DFT results

| Crystal | Space group | Functional | Result |
|---|---|---|---|
| C14H10CdN6O6 | #15 | r²SCAN+rVV10 | electron mass (along b) 10 m_e; electron mass (at 2° from a) 11 m_e |
| NaTl(SO4)2 | #12 | r²SCAN | mean Bader charge (Na) 0.92 e; mean Bader charge (Tl) 1.85 e; mean Bader charge (S) 4.07 e; mean Bader charge (O) -1.36 e |